Computed values

formula	case	theory	remark	result
SiH3N(CH3)2 on Si-terminated tetragonal MoSi2(112) with 8.1 CO nm⁻² preadsorbed	surface cell area 1.24 nm²	rev-vdW-DF2	the surface itself rearranges; the layer rearranges into a lower form than its reference; the layer has a lower arrangement that the search missed; may include a further rebuilding of the surface	longest C-N bond length within the adsorbate 1.45 Å; N-Si bond length within the adsorbate 1.74 Å; longest Si-H bond length within the adsorbate 1.50 Å
Ni(dmap)2 adsorbed on Ni/Si-terminated NiSi(111) precovered with 2.6 H per nm²	1.54 nm² cell, dmap: 1-dimethylamino-2-propoxide	rev-vdW-DF2	-	longest C-N bond length within the adsorbate 1.50 Å; Ni-N bond length within the adsorbate 2.09 Å